First-principles data

Compound; Symmetry; Theory; Modulus of rigidity [GPa]; Elastic modulus (E) [GPa]; Negative ratio of transverse to axial strain; Density ρ [g cm⁻³]; Bulk modulus −V(∂P/∂V) [GPa]; Ranganathan–Ostoja-Starzewski anisotropy index
CaRu2Al2B; P4/mmm; DFT (r2SCAN); 84.5; 208; 0.23; 5.26; 124; 0.75
YRuB2; Pnma; DFT (r2SCAN); 115; 288; 0.25; 7.06; 191; 0.16
Sr2Pd3GaAl4; P-4m2; DFT (r2SCAN); 19.7; 54.7; 0.39; 5.50; 79.1; 0.81
CaGa4S7; Pmn21; DFT (r2SCAN); 17.4; 41.6; 0.20; 3.15; 22.9; 0.45
ordered BaMg1.5Zn0.5; R-3m; DFT (r2SCAN); 11.1; 28.9; 0.30; 3.61; 24.2; 0.08
YPd2Zn3; P6/mmm; DFT (r2SCAN); 46.6; 123; 0.33; 8.15; 117; 0.03
PdCu2Ag; Cmmm; DFT (r2SCAN); 46.2; 126; 0.36; 10.3; 151; 4.0
C8H13NO5S; Cmc21; r2SCAN+rVV10; 5.5; 14.4; 0.32; 1.57; 13.4; 9.4
Cu2CdGeTe2S2; C2; DFT (r2SCAN); 25.6; 67.5; 0.32; 5.48; 62.3; 0.85
LaY2Mg3RhIr2; Amm2; DFT (r2SCAN); 34.9; 92.7; 0.33; 7.66; 89.3; 0.45
Hf5Pd3; P4/mmm; DFT (r2SCAN); 51.1; 137; 0.34; 13.2; 141; 0.39
melilite-type Ba2MnSi2O7; -; r2SCAN+U; 38.0; 99.6; 0.31; 4.40; 87.5; 0.07
Sc2HfRh3Si3; Amm2; DFT (r2SCAN); 91.1; 233; 0.28; 7.79; 177; 0.26
ScZrTe; P4/nmm; DFT (r2SCAN); 26.9; 73.3; 0.36; 6.40; 90.5; 9.6
VWCo6; P-6m2; DFT (r2SCAN); 142; 360; 0.27; 11; 258; 0.14
NpAsS; P21/m; DFT (r2SCAN); 54.6; 132; 0.21; 8.70; 75.1; 0.39